1. HfTe3Se [Ama2, No. 40]: mTASK electronic density of states near the Fermi level (within about 0.2 eV) 0.076 states/eV per atom